Simulation summary

crystal & symmetry & case & theory & remark & work function [eV] \\
\hline
LaYAgAl & P4mm & (1 1 0) surface plane, d_slab = 10.1 Å & rev-vdW-DF2 & - & 3.30 \\
HfTiAuCu & P4mm & (1 1 0) surface plane, d_slab = 9.3 Å & r2SCAN & - & 4.37 \\
BaRuP & P4/nmm & (1 0 1) surface plane, d_slab = 3.7 Å & r2SCAN+SOC & - & 3.52 \\
Ag8In3 & C2/m & (1 0 0) surface plane, d_slab = 4.5 Å & HSE06 & - & 3.98 \\
SrAg5In & - & slab model of the (100) surface, ca. 7 Å thick, outermost silver exchanged for gold & HSEsol+SOC & - & 4.34 \\
Pd2Ge3 & Pnma & (0 0 1) surface plane, d_slab = 12.6 Å & vdW-DF2 & - & 4.80 \\
Pt2Pd8Sn & C2/m & (0 0 1) surface plane, d_slab = 17.8 Å & optB88-vdW & - & 4.99 \\
Sr2MnO3F & P4/nmm & (1 0 0) surface plane, d_slab = 9.5 Å & r2SCAN & not the ground state & 2.69 \\
CaPb & P4/mmm & (1 1 0) surface plane, d_slab = 20.1 Å & HSE06 & - & 3.03 \\
HfPd4Zn5 & P4/mmm & (1 0 1) surface plane, d_slab = 9.1 Å & HSE06 & - & 4.26 \\
Y3RhGa3Si2 & P-62m & (10-10) surface, 5.9 Å film & r2SCAN & - & 3.31 \\
PtAu4Cu5 & P4/mmm & (1 1 0) surface plane, d_slab = 7.9 Å & r2SCAN+rVV10+SOC & - & 5.07 \\
WIr5Al4 & P4/mmm & (1 0 1) surface plane, d_slab = 11.4 Å & PBEsol & - & 4.17 \\
LiAg3Ru2O6 & C2/m & (0 1 0) surface plane, d_slab = 4.4 Å & PBEsol & - & 5.27 \\
NbIrIn & P-62m & (10-10) surface plane, d_slab = 20.0 Å & HSE06 & - & 4.39 \\
CsPtF6 & - & slab model of the (11-20) surface, thickness ≈ 8 Å, indices referred to the ordered cell & HSE06 & - & 9.06 \\
TaNbWSi6 & Fmm2 & (1 0 0) surface plane, d_slab = 9.2 Å & r2SCAN+D3(BJ)-ATM+SOC & - & 4.05 \\
AgBrCl & - & 2D slab & MS-PBEl & - & 6.42 \\
Pt3AgGa2 & P4/mmm & (1 1 0) surface plane, d_slab = 8.1 Å & TASK & - & 4.51 \\
Ti2TaMo6 & C2/m & (0 1 0) surface plane, d_slab = 13.2 Å & r2SCAN+SOC & - & 4.71 \\
Cs2PdTe2 & Immm & (1 0 0) surface plane, d_slab = 6.1 Å & r2SCAN+rVV10 & - & 2.79 \\
W2Co3Ni3 & R32 & (10-10) surface plane, d_slab = 5.8 Å & PBEsol & - & 4.77 \\
FeRh2Sn & I4/mmm & (100) surface, 8.2 Å film & HSE03 & - & 4.35 \\
Zr5Ru4Cu & P4/mmm & (1 1 0) surface plane, d_slab = 6.8 Å & PBEsol & - & 4.25 \\